First-principles data

At the r2SCAN level, the (11-20) surface plane of Co2NiSi6 (cobalt nickel silicide) in No. 164 (film 7.5 angstroms in thickness) shows a WF of 5.09 eV. At the r2SCAN+rVV10 level, a nanosheet of MnZnCl4 (manganese zinc chloride) in No. 12 (1L) shows an E_vac − E_VBM of 6.96 eV. At the PBEsol level, a substitutional gallium impurity at the mercury site (GaHg) in Ba2CuHgS4 (barium copper mercury sulfide) in No. 123 (sublattice concentration 1/4) (remark: doubtful) shows a substitution energy E_sub of 0.40 eV. According to SevenNet-l3i5+D3(BJ) (machine-learned potential), the (10-10) surface of Al5GaN6 in P31m (14.1 Å film) has a specific surface energy of 2.70 J/m².